DFT results

Compound & System & Functional & Remark & Result \\
\hline
gas-phase formation of RhF3 and HCl from RhClF2 and HF by protonolysis & - & collision-limit rate theory on PBE0-D3(BJ)//ωB97X-D3(BJ) & the same calculation in ωB97M-V missed its lab check on rates; no saddle was found, and the real rate may be far lower & upper limit to log₁₀ k at 100 °C (high-pressure limit, k in cm³ molecule⁻¹ s⁻¹) -21.6; upper limit to log₁₀ k at 200 °C (high-pressure limit, k in cm³ molecule⁻¹ s⁻¹) -19.0; upper limit to log₁₀ k at 300 °C (high-pressure limit, k in cm³ molecule⁻¹ s⁻¹) -17.2; upper limit to log₁₀ k at 400 °C (high-pressure limit, k in cm³ molecule⁻¹ s⁻¹) -16.0 \\
bare β-Ga2O3(010) & surface Ga atom (bonded to 4 O, and to N of the adsorbate; 0.2 Å below the adsorbate-free surface's top heavy atom) beside reacted SiMe2(NMe2)2 (split into C4H12NSi (on Ga and O) and C2H6N (on Ga)), coverage 0.73 per nm² & r²SCAN+rVV10 & the surface is metastable, as it has a lower form; other products may be lower & shortest Ga–O bond 1.80 Å; largest bond length d(Ga–O) 2.03 Å; bond length between surface Ga and adsorbate N 2.14 Å \\
alpha-quartz silica & phosphorus–hydrogen defect pair (P(Si)–H(i)), net spin 0 μB at charge +2 and 1 μB at charge +1 & HSE06 & it has rearranged away from the named sites; one charge is never the lowest (negative U); the pair isn't bound at some charges; the carrier changes its orbital on the way; one vibration describes it poorly; from an extrapolated curve; such barriers missed their lab check, and real ones can be far lower & E_b (Marcus), electron capture, q = +2 0.03 eV; Marcus barrier for valence-band hole capture by the +1 charge state 0.04 eV \\
pristine Mo(110) & band of the C-H stretch of CH3 bonded to Al and Mo (the higher in wavenumber of 2 such; one mode per cell) at the reacting site after the step AlHMe2 → AlMe2* + H*, 1.1 nm² cell & r²SCAN+rVV10 & such values missed their lab check in r2SCAN+rVV10; the product may have lower forms & ω_harm 3014 1/cm; 0→1 transition wavenumber (Morse oscillator estimate) 2883 1/cm; harmonic frequency with H replaced by D 2192 1/cm \\